DFT results

Q: What does r2SCAN+rVV10 give for the reaction HfI* + F* + HI(g) → HfI2* + HF(g) at a top Hf atom (originally bonded to 6 F) on HfF4(100) slab (in-plane supercell area: 1.52 nm2) (remark: not checked against measurements; a state may be metastable)?
A: The ΔE_uptake of the ligand is 0.46 eV.